First-principles data

AgInSe2 [#166] by LDA -> DOS near EF (about ±0.2 eV) 0.363 states/eV per atom, average band velocity magnitude at EF 4.249 10⁵ m/s